First-principles data

H4 Li1 Na3 S4 in No. 1 | r2SCAN meta-GGA | volume 20 Å³/atom
Ag1 Ni2 Ru3 in No. 156 | AM05 | density of states within about 0.2 eV of the Fermi level 1.098 states/eV per atom | spin polarisation near the Fermi level -34.79 % | largest spin moment on one atom 0.404 μB